Calculated properties

| crystal | method | remark | segregation energy from the same defect in bulk RhAl (negative if bound) [eV] |
|---|---|---|---|
| migration of the complex of substitutional Mn and a vacancy on Rh sites along the Σ3 (111) symmetric tilt grain boundary about [11̄0] in CsCl-structured RhAl | PBEsol | not checked against measurements | 0.00 |